Simulation summary

According to r2SCAN, MgW3H5 in R3m has a magnetic moment per atom of 0.00 μ_B/atom.

At the optB86b-vdW level, triclinic Lu3YTeSe5 in #1 shows a magnetic moment per atom of 0.00 μ_B/atom.

According to r2SCAN, monoclinic Eu2Cu2SiAs in #7 has a magnetic moment per atom of 2.27 μ_B/atom.

According to r2SCAN+U, monoclinic Co3Fe9O16 in #3 has a magnetic moment per atom of 0.25 μ_B/atom.